DFT results

bare Ru(0001) versus β-Si3N4(0001) with 6.0 OH and 6.0 NH per nm², initial uptake of tricarbonyl(trimethylenemethane)ruthenium after the inhibitor butanal (100 Pa; a full layer wherever it stays), precursor at 10 Pa / transition-state theory on optB88-vdW//r²SCAN+rVV10 (no better than guessing on published processes) (remark: r2SCAN+rVV10 missed its lab check on sticking probabilities; first steps on ideal surfaces, not a film's selectivity; the limits are for a further step that takes 1 s or no time; the slab has a lower form; this approach missed its lab check on selectivity; uptake on Ru(0001) may be too high; uptake on hydroxylated Si3N4 may be too low) / lower limit of log10 of the uptake rate on Ru(0001) over that on hydroxylated Si3N4 (250 °C) 2.7 / lower limit of log10 of the uptake rate on Ru(0001) over that on hydroxylated Si3N4 (350 °C) 2.2 / upper limit of log10 of the uptake rate on Ru(0001) over that on hydroxylated Si3N4 (250 °C) 3.9 / upper limit of log10 of the uptake rate on Ru(0001) over that on hydroxylated Si3N4 (350 °C) 4.3